Calculated properties

At the r²SCAN+rVV10 level, the reaction O-H* + Zr(NEtMe)4 → O-Zr(NEtMe)3* + HNEtMe (first ligand exchange) on hydroxylated hexagonal-phase La₂O₃ (0001) (OH coverage = 10.0 nm⁻²) (1.20 nm² cell) shows a product-state bond length of the newly formed Zr–O bond of 2.23 Å.